TiN(111) slab capped by a complete layer of NH in place of the next N plane, Ti atom (in Cl2Ti; bonded to 2 Cl, and to 3 N of the surface) of the adsorbed product of the step N-TiCl3* + H → N-TiCl2* + HCl (earlier: TiCl4 binds at N-H and loses Cl as HCl), adsorbate coverage of 1.08 per nm²; r²SCAN on r²SCAN+rVV10 geometries (remark: an idealized termination; the product may have lower forms); Bader charge on Ti in the ground state 1.96 e; Bader charge of Ti with the core hole (hole charge included) 1.61 e; extra electrons in the adsorbate's Bader volumes with the core hole relative to the ground state (overestimate of charge transfer) 1.27
OH-terminated 4H-SiC(0001) (one OH per surface Si atom), Ti atom (in C6H18N3Ti; bonded to 3 N, and to O of the surface) of the adsorbed product of the step O-H* + Ti(NMe2)4 → O-Ti(NMe2)3* + HNMe2, adsorbate coverage of 1.02 per nm²; r²SCAN on r²SCAN+rVV10 geometries (remark: an idealized termination; the product may have lower forms); Bader charge on Ti in the ground state 2.10 e; Bader charge of Ti with the core hole (hole charge included) 1.84 e; extra electrons in the adsorbate's Bader volumes with the core hole relative to the ground state (overestimate of charge transfer) 0.28
TiN(001)/a-Al2O3/TiN(001) stack with 5.2 extra O atoms per nm², Ti atom (bonded to 5 N at 1.94 to 2.14 Å and 1 O at 2.17 Å; bonded to the added O; 2.2 Å into the electrode from the electrode's other outer plane) at O on N's site (4.3 Å into the electrode from the electrode's outer plane) in a stack; r²SCAN (remark: one small model of the interface; the stack has a lower, rebuilt form); Bader charge on Ti in the ground state 1.92 e
clean C54-TiSi2(001), surface Ti atom (bonded to 8 Si, and to Cl of the adsorbate; level with the adsorbate-free surface's top heavy atom; one of 2 alike) beside reacted SiMe2Cl2 (split into C2H6ClSi (on Si and Ti) and Cl (on Ti)), adsorbate coverage of 0.64 per nm²; r²SCAN on r²SCAN+rVV10 geometries (remark: the thin slab distorts; the surface is metastable, as it has a lower form; other products may be lower); Bader charge on Ti in the ground state 1.29 e; Bader charge of Ti with the core hole (hole charge included) 0.89 e; full span of initial-state Ti 2p3/2 XPS shifts within the set of like atoms (highest − lowest) 0.22 eV
monoclinic HfO2(001) sandwiched between Ti3AlC(001) electrodes, Ti atom (bonded to 2 C at 2.02 Å, 1 F at 2.14 Å and 2 Al at 2.77 to 2.88 Å; bonded to the added F; 2.1 Å into the electrode from the electrode's other outer plane) at interstitial F (4.1 Å into the electrode from the electrode's outer plane) in a stack; r²SCAN (remark: one small model of the interface; the stack's own moments are left out); Bader charge on Ti in the ground state 1.28 e
monoclinic HfO2(010) sandwiched between TiN(001) electrodes, Ti atom (bonded to 1 C at 1.95 Å and 5 N at 2.08 to 2.21 Å; bonded to the added C; in the electrode's outer plane) at interstitial C (2.1 Å into the monoclinic HfO2(010) from the electrode's outer plane) in a stack; r²SCAN (remark: one small model of the interface; the stack has a lower, rebuilt form; includes a wider rearrangement of the stack; atoms move off their sites); Bader charge on Ti in the ground state 1.90 e
an extra Ti atom in amorphous Si4O5N2, charge +1, mean over cells; r²SCAN (remark: a learned potential made the glass; an electronic state is unsure; a saddle is unconfirmed); atoms-in-molecules charge of Ti at the migration TS 1.39 e; net spin moment at the migration saddle point 3 Bohr magnetons; Ti nearest-neighbor distance at the top of the migration barrier 2.07 angstrom; E_strain of the glass (transition state of migration) 2.91 eV
(001)-oriented anatase TiO2 after surface hydroxylation (4.7 × 10¹⁴ terminal OH groups/cm²), surface Ti atom (bonded to 5 O, and to Cl of the adsorbate; 1.6 Å below the adsorbate-free surface's top heavy atom; one of 2 alike) beside intact adsorbed SiHCl3, adsorbate coverage of 0.78 per nm²; r²SCAN on r²SCAN+rVV10 geometries (remark: the real surface's full reconstruction is left out); Bader charge on Ti in the ground state 2.29 e; Bader charge of Ti with the core hole (hole charge included) 2.08 e; full span of initial-state Ti 2p3/2 XPS shifts within the set of like atoms (highest − lowest) 0.30 eV